r²SCAN+U gives Mn1 O7 V2 (space group No. 148) a calculated Eg^dir of 2.54 eV.
PBE gives B2 Fe3 Ta1 (space group No. 191) a heat of formation of -0.4 eV/atom.
PBE gives Co1 Fe2 P1 (space group No. 82) a maximum magnetic moment on an individual atom of 2.27 μB, a spontaneous magnetization of 1.28 T, a Fermi-level spin polarization magnitude of 48 % and an energetic preference for ferromagnetism over the lowest-lying alternative ordering of 66 meV per magnetic atom.
r²SCAN+rVV10 gives Ba2 Fe2 O5 (space group No. 139) a magnetic moment of 0.0 Bohr magnetons per atom.
r2SCAN gives Cd1 Gd2 Sb4 (space group No. 115) a maximum magnetic moment on an individual atom of 7.10 μB, a spontaneous magnetization of 0.00 T, a Fermi-level spin polarization magnitude of 0.0 % and an energetic preference for ferromagnetism over the lowest-lying alternative ordering of -8 meV per magnetic atom.
r2SCAN gives Cu1 Ni1 O2 (space group No. 141) a ρ of 6.77 g/cm^3 and a cohesive energy of the solid of 4.50 eV/atom.
r2SCAN gives hexagonal Co2Ge a maximum magnetic moment on an individual atom of 1.57 μB, a spontaneous magnetization of 0.00 T, a Fermi-level spin polarization magnitude of 0.0 % and an energetic preference for ferromagnetism over the lowest-lying alternative ordering of -40 meV per magnetic atom.
LDA gives C2 Li1 Nb1 Sc2 (space group No. 194) (compare: elements) a V0 (LDA) of 15.35 A^3/atom and a LDA-calculated formation enthalpy ΔHf at 0 K of -0.529 eV/atom.